Simulation summary

HISS run on Ba2FeCuO4 (C2/m), at 4.5 GPa finished: calculated minimum direct energy gap = 3.616 eV, largest local magnetic moment (spin contribution) = 2.633 μB
GLLB-SC run on Cd2As3I (C2/c) finished: calculated minimum direct energy gap = 1.700 eV
optPBE-vdW run on high-temperature hexagonal barium monoaluminate, (0001) biaxial strain, ε = -1.2% (remark: doubtful) finished: directionally averaged hole effective mass (harmonic mean) = 2.174 m0
LDA (VWN) run on MgSmPd4In2 (R-3m, rhombohedral) finished: density of states N(E) averaged over approximately EF ± 0.2 eV = 2.166 states/eV per atom, spin polarization near EF = 78.05 %, largest local magnetic moment (spin contribution) = 5.497 μB
hybrid DFT (HSE06) run on Gd2S3-type yttria (Pnma, orthorhombic) finished: lattice parameter along the a axis = 5.951 angstrom, b-axis lattice constant = 3.305 angstrom, unit cell dimension c = 12.93 angstrom, density = 5.899 g/cm^3, mean nearest-neighbour distance = 2.257 angstrom, shortest bond length from O to its first coordination sphere = 2.213 angstrom; vs expt.: Y2O3 (cubic, Ia-3): density = 5 g/cm³
DFT (r2SCAN) run on Pb2RuBiO6 (Fm-3m, cubic) finished: ΔEf = -1.12 eV atom⁻¹
M06-SX run on BaCdS2O8 (R-3, rhombohedral) finished: calculated bandgap = 7.14 eV
DFT-PBEsol run on FeNi9Cu2 (P4/mmm, tetragonal), -2.4% strain applied along the [001] axis finished: volume = 10.5 Å3/atom
PET-OMat-S (machine-learned potential) run on La5P4Sb (C2/m, monoclinic) finished: volume = 29.1 Å3/atom
vdW-DF3-opt2 run on PdZnIn4 (P4/mmm, tetragonal) finished: volume = 22.6 Å3/atom
DFT (r2SCAN) run on CaBi2TiO6 (R3, rhombohedral) finished: me* = 1.63 m0
MACE-MPA-0 (machine-learned potential) run on Zr3NbAl2C2 (P-3m1, trigonal), P-3m1 atomic arrangement with 0% mixed pairs finished: ΔE relative to the P3m1 configuration = 6.743 meV/atom
vdW-DF3-opt2 run on LaAuGa6 (P4/mmm, tetragonal) (remark: doubtful: it includes the strain energy of another functional's geometry) finished: ΔEf = -0.43 eV atom⁻¹
SevenNet-l3i5 (machine-learned potential) run on CrPd3 (I4/mmm, tetragonal), (001) biaxial strain, ε = -0.8% finished: E(ε) − E(0) = 0.977 meV/atom, average in-plane normal stress (+ tensile, − compressive) = -1.348 GPa
r²SCAN+rVV10 run on Pb5SnS5Te (P3m1), -1.5% biaxial strain in the (0001) plane finished: volume = 27.8 Å3/atom
MACE-MPA-0 (machine-learned potential) run on MgCuZn2O4 (I-42m, tetragonal) (remark: without LO-TO splitting) finished: top zone-centre optical mode = 472 1/cm
MACE-MPA-0 (machine-learned potential) run on CaMg3La2Ni4 (C222, orthorhombic) finished: ΔEf = -0.19 eV atom⁻¹
DFT-PBEsol run on MnNi5Pd2 (I4/mmm), on the lattice of MnNi5Cu2 finished: mean nearest-neighbour distance = 2.418 angstrom, mean Pd-site bond distance (CN = 12) = 2.537 angstrom
PBEsol+DMFT run on Nb2MnFeIr2Al2 (P-4m2, tetragonal), (001) biaxial strain, ε = +1.5% finished: largest paramagnetic-state d-shell local moment at long times = 1.079 μB, max. d-shell μ_inst = 1.918 μB, effective mass enhancement = 2.544
r²SCAN+rVV10 run on titanium diselenide (P63/mmc, hexagonal) finished: density of states N(E) averaged over approximately EF ± 0.2 eV = 0.284 states/eV per atom
hybrid DFT (HSE06) run on tungsten(VI) oxide (Pbcn, orthorhombic), +1.2% strain applied along the [001] axis finished: calculated minimum direct energy gap = 2.752 eV; vs expt.: unstrained WO3 (P21/c): smallest direct gap = 3.5 eV (direct optical gap, photoelectrochemical)
hybrid DFT (HSE06) run on CsNaCd2P2 (P4mm, tetragonal), at the lattice parameters of CsNaMg2P2 finished: mean nearest-neighbour distance = 2.904 angstrom, mean Cd-site bond distance (CN = 4) = 2.712 angstrom
DFT (LDA) run on InGaNSb (P3m1, trigonal) (remark: doubtful) finished: average Fermi velocity = 3.976 10⁵ m/s
DFT (LDA) run on C4H4O2 (P21), +2% biaxial strain in the (001) plane finished: calculated bandgap = 3.44 eV